First-principles data

PBE+SOC run on Pt2STe, sheet finished: computed band gap = 0.00 eV
LDA run on hexagonal TiGeC2 (space group P63mc) finished: computed band gap = 1.12 eV